First-principles data

formula; system; functional; remark; energy of segregation from the most favorable bulk Ir site (negative for exothermic segregation) [eV]
C interstitial at the asymmetric Σ27 (1 4̄ 1)/(1̄1 4̄ 5) grain boundary in fcc Ir (35.4° misorientation); number 105 of 148 candidate sites, most stable first, ranked by a machine-learned force field, solute areal density 1.06 nm⁻²; PBEsol; not checked against measurements; -0.51